ordered Ge$_{0.4375}$Si$_{0.5625}$ (space group P1), holes / r2SCAN with spin–orbit coupling (remark: The undoped crystal's own electrons and holes change the coefficient by 10 μV/K or more up to 10¹⁹ per cm³ at 900 K, and the second set's often at heavier doping and lower temperature too. Those values hang on the gap, and on giving electrons and holes the same relaxation time. r2SCAN usually makes a gap too narrow. HSE06 gives these bands a gap of 1.00 eV) / Seebeck coefficient at 900 K (doping 1e+18 per cm³): 194 μV/K / Seebeck coefficient at 900 K (doping 1e+19 per cm³): 406 μV/K / Seebeck coefficient at 900 K (doping 1e+20 per cm³): 240 μV/K / Seebeck coefficient at 900 K (doping 1e+21 per cm³): 80 μV/K
AgInTe$_2$ (silver indium telluride) (space group P$\bar{4}$m2), free carriers (electrons) / r2SCAN with spin–orbit coupling (remark: The undoped crystal's own electrons and holes change the coefficient by 10 μV/K or more up to 10¹⁸ per cm³ at 600 K and up to 10¹⁹ at 900 K, and the second set's often at heavier doping and lower temperature too. Those values hang on the gap, and on giving electrons and holes the same relaxation time. r2SCAN usually makes a gap too narrow. HSE06 gives these bands a gap of 0.45 eV) / Seebeck coefficient at 300 K (doping 1e+18 per cm³): -118 μV/K / Seebeck coefficient at 300 K (doping 1e+19 per cm³): -64 μV/K / Seebeck coefficient at 300 K (doping 1e+20 per cm³): -51 μV/K
YP$_7$ (space group P2$_1$/c), free carriers (electrons) / HSE06 with spin–orbit coupling / Seebeck coefficient at 600 K (doping 1e+18 per cm³): -634 μV/K / Seebeck coefficient at 600 K (doping 1e+19 per cm³): -436 μV/K / Seebeck coefficient at 600 K (doping 1e+20 per cm³): -241 μV/K / Seebeck coefficient at 600 K (doping 1e+21 per cm³): -73 μV/K
Sr$_3$YRhO$_6$ (space group R$\bar{3}$c), 1s core orbital of oxygen, reference: IrO2, in space group 136 / DFT-r2SCAN / binding energy from the valence band top: 528.88 eV / binding energy shift: -1.12 eV / initial state part of the shift: -2.39 eV / screening part of the shift: 1.27 eV
CaHfSi$_2$O$_7$ (space group C2), at a temperature of 600 K / DFT-r2SCAN / cubic forces at classical thermal displacements percent of harmonic: 19 / four phonon percent of heat carrying phonons scattering: 26 / tunnelling percent of conductivity: 34
NaErO$_2$ (space group R$\bar{3}$m), at a temperature of 600 K / DFT-r2SCAN / lattice thermal conductivity within one 100 nm grain (a): 4.7 W/(m K) / lattice thermal conductivity within one 100 nm grain (b): 4.7 W/(m K) / lattice thermal conductivity within one 100 nm grain (c): 1.6 W/(m K)
SrGaAlTe4 (space group P4/nbm) / r2SCAN and r2SCAN+rVV10 / highest polar longitudinal frequency: 352 cm-1
Ti$_5$Ru$_4$Zn (space group P4/mmm) / DFT-r2SCAN / highest phonon energy: 46 meV